orthorhombic In4S4TeSe (space group Imm2) by MACE-MPA-0+D3(BJ) (machine-learned potential) (remark: without LO-TO splitting) → highest Γ-point phonon frequency 339 cm⁻¹